Calculated properties

Crystal & Case & Theory & Remark & Vacuum-aligned lowest unoccupied level of the product slab, free of gaseous products [eV] \\
\hline
dimerized Si(100)-(2×1) with one terminal Si-F bond per dimer atom & etch step (*Si)2(*SiF)Si• + HCl(g) → (*Si)2(*SiF)SiCl + H(g) (the dangling bond taking Cl from HCl), 1.18 nm² slab model & r²SCAN+rVV10 & its k-points omit Γ, so the gap may be too wide & -5.24 \\